Simulation summary

formula & symmetry & method & result \\
\hline
strontium palladium arsenide Sr$_{3}$PdAs$_{2}$ & Pnma, #62 & r2SCAN+rVV10 shifted to the HSE06 gap & RI at 589 nm (along a) 3.54; b-axis refractive index at 589 nm 3.48; n (E ∥ c, λ = 589 nm) 3.77 \\
sodium calcium tantalum phosphide Na$_{5}$CaTaP$_{4}$ & Cc, #9 & r2SCAN meta-GGA & main component V$_{zz}$ of the EFG tensor at Ca -2.14 ×10²¹ V/m²; η of the EFG at Ca 0.32; magnitude of C$_{Q}$(Ca) 2.12 MHz; highest zero-field quadrupole resonance frequency of the Ca nuclei 0.448 MHz; main component V$_{zz}$ of the EFG tensor at Ta -4.92 ×10²¹ V/m²; η of the EFG at Ta 0.68 \\
RbSbTeO6 & P312 & r2SCAN shifted to the HSE06 gap & ordinary-ray index of refraction at a wavelength of 589 nm 1.75; n (E ∥ c, λ = 589 nm) 1.69 \\
bismuth cobalt oxide Bi$_{12}$CoO$_{20}$ & I23, #197 & r2SCAN+U & average Bi Bader charge 1.89 e; average Co Bader charge 1.71 e; average O Bader charge -1.22 e \\